First-principles data

Crystal & Space group & Method & Remark & Result \\
\hline
BaLa3As3S & P-6m2 & DFT (PBEsol) & doubtful: the cell is unstable against strain in DFT & elastic stiffness coefficient c$_{11}$ 57.54 GPa; elastic stiffness coefficient c$_{12}$ 77.71 GPa; elastic stiffness coefficient c$_{13}$ 17.50 GPa; elastic stiffness coefficient c$_{33}$ 102.0 GPa; elastic stiffness coefficient c$_{44}$ 17.38 GPa \\
AgHgN & P$\bar{6}$m2 & DFT-LDA & doubtful: the cell is unstable against strain in DFT & elastic stiffness coefficient c$_{11}$ 99.97 GPa; elastic stiffness coefficient c$_{12}$ 131.5 GPa; elastic stiffness coefficient c$_{13}$ 61.25 GPa; elastic stiffness coefficient c$_{33}$ 287.6 GPa; elastic stiffness coefficient c$_{44}$ 10.24 GPa \\
LiAgGa$_{2}$ & Fm$\bar{3}$m & SevenNet-l3i5 (machine-learned potential) & - & elastic stiffness coefficient c$_{11}$ 43.76 GPa; elastic stiffness coefficient c$_{12}$ 49.11 GPa; elastic stiffness coefficient c$_{44}$ 3.92 GPa \\
SnMg & Fm$\bar{3}$m & DFT-LDA & doubtful: the cell is unstable against strain in DFT & elastic stiffness coefficient c$_{11}$ 106.1 GPa; elastic stiffness coefficient c$_{12}$ 13.68 GPa; elastic stiffness coefficient c$_{44}$ -15.10 GPa \\
WIrCoAl & P4mm & SevenNet-0 (machine-learned potential) & doubtful: it relaxed to a cell whose proportions differ from the given one's by over 8% & elastic stiffness coefficient c$_{11}$ 265.3 GPa; elastic stiffness coefficient c$_{12}$ 316.1 GPa; elastic stiffness coefficient c$_{13}$ 284.1 GPa; elastic stiffness coefficient c$_{33}$ 310.6 GPa; elastic stiffness coefficient c$_{44}$ -12.64 GPa \\
LiAgIn$_{2}$ & F$\bar{4}$3m & PET-MAD-S 1.6 (machine-learned potential) & - & elastic stiffness coefficient c$_{11}$ 37.89 GPa; elastic stiffness coefficient c$_{12}$ 52.03 GPa; elastic stiffness coefficient c$_{44}$ 15.52 GPa \\
CuSbC$_{2}$O$_{6}$ & R$\bar{3}$ & SevenNet-0 (machine-learned potential) & - & elastic stiffness coefficient c$_{11}$ 116.2 GPa; elastic stiffness coefficient c$_{12}$ 115.8 GPa; elastic stiffness coefficient c$_{13}$ 62.35 GPa; elastic stiffness coefficient c$_{33}$ 90.58 GPa; elastic stiffness coefficient c$_{44}$ -7.83 GPa \\
Hg$_{2}$ClI & I4mm & SevenNet-0+D3(BJ) (machine-learned potential) & - & elastic stiffness coefficient c$_{11}$ 15.76 GPa; elastic stiffness coefficient c$_{12}$ 16.77 GPa; elastic stiffness coefficient c$_{13}$ 14.02 GPa; elastic stiffness coefficient c$_{33}$ 59.60 GPa; elastic stiffness coefficient c$_{44}$ -0.33 GPa \\
fcc Mo & - & DFT (PBE) & doubtful: the cell is unstable against strain in DFT & elastic stiffness coefficient c$_{11}$ 108.6 GPa; elastic stiffness coefficient c$_{12}$ 307.1 GPa; elastic stiffness coefficient c$_{44}$ -8.49 GPa \\
Cd$_{3}$B$_{2}$Si$_{3}$C$_{2}$ & P$\bar{6}$m2 & PET-OMAD-S (machine-learned potential) & - & elastic stiffness coefficient c$_{11}$ 202.7 GPa; elastic stiffness coefficient c$_{12}$ 113.6 GPa; elastic stiffness coefficient c$_{13}$ 62.89 GPa; elastic stiffness coefficient c$_{33}$ 139.2 GPa; elastic stiffness coefficient c$_{44}$ -9.82 GPa \\
rock salt VH & Fm$\bar{3}$m & DFT (PBE) & doubtful: the cell is unstable against strain in DFT & elastic stiffness coefficient c$_{11}$ 171.5 GPa; elastic stiffness coefficient c$_{12}$ 215.5 GPa; elastic stiffness coefficient c$_{44}$ -40.45 GPa \\
CoAuAl$_{6}$ & P$\bar{6}$m2 & EAM (force field) & - & elastic stiffness coefficient c$_{11}$ -114.3 GPa; elastic stiffness coefficient c$_{12}$ 263.7 GPa; elastic stiffness coefficient c$_{13}$ 55.74 GPa; elastic stiffness coefficient c$_{33}$ 151.6 GPa; elastic stiffness coefficient c$_{44}$ 1.41 GPa \\